Calculated properties

HfNi6Si4 in P-6m2, neutral Ni vacancy (11-fold site), 33-atom cell, from the pure elements / HSE06 (remark: doubtful: it includes the strain energy of another functional's geometry) / defect formation enthalpy ΔHf 1.91 eV
nickel sulfarsenide in P213, cubic, neutral sulfur antisite on the arsenic site, supercell size: 24 atoms, reference: pure elements / MACE-MPA-0 (machine-learned potential) / defect formation enthalpy ΔHf 0.35 eV
Zr2Sn3S3Se7 in P1, triclinic, neutral tin monovacancy (site 1 of 3), supercell size: 30 atoms, reference: pure elements / rVV10 (remark: doubtful: it relaxed to a cell whose proportions differ from the given one's by over 8%) / defect formation enthalpy ΔHf 3.47 eV
Cr5MnSi2 in P-4m2, tetragonal, neutral manganese monovacancy, supercell size: 32 atoms, reference: pure elements / LDA (remark: doubtful: it includes the strain energy of another functional's geometry) / defect formation enthalpy ΔHf 2.59 eV
Sn4SeTe3 in Cmmm, neutral Se vacancy, 32-atom cell, from the pure elements / SG4 / defect formation enthalpy ΔHf 2.24 eV
Sc3Sb2Te in P63/mmc, neutral Te-on-Sc antisite (next to 6 Sb), 48-atom cell, from the pure elements / HSE06 (remark: doubtful: it includes the strain energy of another functional's geometry) / defect formation enthalpy ΔHf 5.33 eV
BaCeN2 in P63/mmc, hexagonal, neutral cerium antisite on the barium site, supercell size: 32 atoms, reference: pure elements / MACE-MPA-0 (machine-learned potential) / defect formation enthalpy ΔHf -1.57 eV
In3AlN3P in P3m1, trigonal, neutral nitrogen self-interstitial, supercell size: 32 atoms, reference: pure elements / MACE-MPA-0 (machine-learned potential) / defect formation enthalpy ΔHf 1.05 eV